We ran r2SCAN on amorphous Ni60Nb40 (a-Ni60Nb40) (without spin) (remark: a learned potential made the glass) and found that its average net Bader charge of Nb is 0.94 e and its average net Bader charge of Ni is -0.62 e.

When tetragonal (P42/nmc) Hf0.5Zr0.5O2 doped with Nb on 12.5% of the cation sites and charge-compensating vacancies on 3.12% of the cation sites (stress-free, one quasi-random Zr14Hf13Nb4O64 cell) is calculated with r2SCAN+rVV10 (remark: the tetragonal cell is distorted, and is tetragonal only on average), the Q_Bader(Nb), mean is 2.86 e, the Q_Bader(Hf), mean is 2.75 e, the Q_Bader(Zr), mean is 2.69 e and the Q_Bader(O), mean is -1.32 e.

We ran r2SCAN on Nb4N3 (I4/mmm) and found that its mean net Bader charge per Nb atom is 1.36 e and its mean net Bader charge per N atom is -1.82 e.

When monoclinic (P21/c) HfO2 with Ba on 3.12% of the cation sites and Nb on 6.25% of the cation sites (stress-free, one quasi-random Hf29Nb2BaO64 cell) is calculated with r2SCAN+rVV10, the Q_Bader(Nb), mean is 2.88 e, the Q_Bader(Hf), mean is 2.72 e, the Q_Bader(Ba), mean is 1.53 e and the Q_Bader(O), mean is -1.35 e.

We ran r2SCAN+rVV10 on polar orthorhombic (Pca21) HfO2 with Ca on 3.12% of the cation sites and Nb on 6.25% of the cation sites (stress-free, one quasi-random Hf29Nb2CaO64 cell) and found that its Q_Bader(Nb), mean is 2.88 e, its Q_Bader(Hf), mean is 2.73 e, its Q_Bader(Ca), mean is 1.58 e and its Q_Bader(O), mean is -1.35 e.

We ran r2SCAN+rVV10 on polar orthorhombic (Pca21) HfO2 with Nb on 3.12% of the cation sites and N on 1.56% of the anion sites (stress-free, one quasi-random Hf31NbO63N cell) and found that its Q_Bader(Nb), mean is 2.78 e, its Q_Bader(Hf), mean is 2.73 e, its Q_Bader(O), mean is -1.36 e and its Q_Bader(N), mean is -1.60 e.

When the P21/c monoclinic phase of Hf0.5Zr0.5O2 with Ca dopants on 6.25% of cation sites and Nb co-dopants on 12.5% (stress-free, one quasi-random Hf13Zr13Nb4Ca2O64 cell) is calculated with r2SCAN+rVV10, the Q_Bader(Nb), mean is 2.86 e, the Q_Bader(Hf), mean is 2.72 e, the Q_Bader(Zr), mean is 2.68 e, the Q_Bader(Ca), mean is 1.58 e and the Q_Bader(O), mean is -1.33 e.